Computed values

F-terminated amorphous SiO2 (4.1 F nm⁻²), HfCl4 adsorbed, in-plane cell area 1.45 nm², pressure of the gas 10 Pa
functional: transition-state theory on r2SCAN+rVV10
remark: not checked against measurements; one patch of a glass that a learned potential made; the slab has a lower form
log10 θeq of the intact molecule at 250 °C, neglecting reactions: -7.4